First-principles data

We ran r2SCAN on strontium pyroantimonate (Sr₂Sb₂O₇) (C2/m, No. 12) and found that its computed minimum vertical band gap is 3.169 eV.
We ran WC on MnZn (P4/mmm) and found that its near-Fermi-level density of states (DOS, window half-width ≈ 0.2 eV) is 0.790 states/eV per atom, its Fermi velocity averaged over the Fermi surface is 3.486 10⁵ m/s, its spin polarization near the Fermi level is -58.09 % and its maximum local spin moment is 3.154 μ_B. Experimentally, Mn0.50Zn0.50 (alloy, β1, CsCl type, Pm-3m) has an ordered moment of 3.4 μB (for Mn, canted, total Mn moment, neutron diffraction).
We ran r2SCAN on Nb8 Rh1 (Fmmm, No. 69) and found that its Debye characteristic temperature from elastic data is 314.3 K.
When Al8 Ni3 Rh3 Ru2 (P4/mmm, No. 123) (50% unlike-species pairs, P4/mmm ordering) is calculated with r2SCAN, the a-axis lattice constant is 4.138 Å, the lattice parameter c is 11.87 Å, the ρ_calc is 7.375 g/cc and the average nearest-neighbor distance ⟨dNN⟩ is 2.540 Å.